First-principles data

Sc1 Si16 Y15 in Fmm2 by DFT-HSE06 => electronic DOS in a window of about ±0.4 eV centered on the Fermi energy 0.410 states/eV per atom